DFT results

According to HSE06 on r2SCAN+rVV10 geometries, an α-PbO$_2$-type TiO$_2$ supercell of 8 formula units with 1 Ti replaced by Ga and another 1 by Sb (lowest arrangement found, stress-free, space group C2) (remark: not checked against measurements; the α-PbO2-type cell's phonons weren't tested) has a computed E$_g$ of 3.9 eV.
According to PBEsol on r2SCAN geometries, Ru migration by the interstitial mechanism in V2N in P-31m (remark: not checked against measurements) has an in-plane migration barrier, (001) plane of 1.92 eV, a 3D migration barrier of 2.78 eV and a transition-state solution energy of Ru, highest saddle, vs. elemental bulk Ru of 6.88 eV.